DFT results

crystal, space group, theory, result
Rb4BeO3, P-1, DFT (r2SCAN), minimum Be–O interatomic distance 1.58 angstrom; minimum Rb–O interatomic distance 2.73 angstrom
La3Al2CrO9, P-3m1, r2SCAN+U, minimum Al–O interatomic distance 1.88 angstrom; minimum Cr–O interatomic distance 1.95 angstrom; minimum La–O interatomic distance 2.69 angstrom
CaMg2In3, P63/mmc, DFT (r2SCAN), minimum In–In interatomic distance 2.97 angstrom; minimum Mg–In interatomic distance 3.01 angstrom; minimum Ca–In interatomic distance 3.30 angstrom
BaIrZn2Ge, P4/mmm, DFT (r2SCAN), minimum Ir–Ge interatomic distance 2.36 angstrom; minimum Ir–Zn interatomic distance 2.45 angstrom; minimum Ba–Zn interatomic distance 3.40 angstrom
Na3Ba2YbBiSb2, Amm2, r2SCAN+rVV10, minimum Na–Bi interatomic distance 3.13 angstrom; minimum Na–Sb interatomic distance 3.14 angstrom; minimum Yb–Bi interatomic distance 3.33 angstrom; minimum Ba–Sb interatomic distance 3.57 angstrom
Mg2VPd9, P4/mmm, DFT (r2SCAN), minimum Pd–Pd interatomic distance 2.71 angstrom; minimum V–Pd interatomic distance 2.71 angstrom; minimum Mg–Pd interatomic distance 2.76 angstrom
C17H10F6N2NiOS2, P-1, r2SCAN+rVV10, minimum C–S interatomic distance 1.71 angstrom; minimum N–Ni interatomic distance 1.83 angstrom
Ag4ZnAl7, P-3m1, DFT (r2SCAN), minimum Zn–Al interatomic distance 2.69 angstrom; minimum Ag–Al interatomic distance 2.76 angstrom
Rb2SnTe2S, P-1, r2SCAN+rVV10, minimum Sn–S interatomic distance 2.48 angstrom; minimum Sn–Te interatomic distance 2.68 angstrom; minimum Rb–S interatomic distance 3.49 angstrom
NiPdV2O8, P-3m1, r2SCAN+U, minimum V–O interatomic distance 1.58 angstrom; minimum Pd–O interatomic distance 1.98 angstrom; minimum Ni–O interatomic distance 2.08 angstrom
Sc3NbRh4, P4/mmm, DFT (r2SCAN), minimum Sc–Rh interatomic distance 2.76 angstrom; minimum Nb–Rh interatomic distance 2.78 angstrom
MnNiPdPt, Pmmm, DFT (r2SCAN), minimum Mn–Pd interatomic distance 2.67 angstrom; minimum Ni–Pt interatomic distance 2.67 angstrom